crystal & system & theory & remark & length of the shortest aluminum–aluminum bond [Å] & maximum Al–Al bond length [Å] & Al–C bond length to the adsorbate [Å] \\
\hline
bare Al(111) slab & surface Al atom (bonded to 6 Al, and to C of the adsorbate; 0.6 Å above the adsorbate-free surface's top heavy atom) beside the adsorbed product of the step GaMe3 → GaMe2* + Me*, adsorbed at a surface density of 0.91 × 10¹⁴ per cm² & r2SCAN+rVV10 & the product may have lower forms & 2.88 & 2.89 & 2.01 \\